formula; space group; functional; result
norsethite barium magnesium carbonate; R-3m, no. 166; a symmetry test for piezoelectricity; largest shear piezoelectric strain constant 0.0 pC/N
orthorhombic sodium tetrafluoroaluminate; Cmcm, no. 63; a symmetry test for piezoelectricity; largest shear piezoelectric strain constant 0.0 pC/N
cubic cesium tin bromide; Pm-3m, no. 221; a symmetry test for piezoelectricity; largest shear piezoelectric strain constant 0.0 pC/N
orthorhombic beryllium titanate; Pmc21, no. 26; r2SCAN meta-GGA; "largest shear piezoelectric strain constant 6.7 pC/N; maximum thickness-shear mode (TSM) coupling k² 1.6 %"
orthorhombic LiBaBr3; Cmcm, no. 63; a symmetry test for piezoelectricity; largest shear piezoelectric strain constant 0.0 pC/N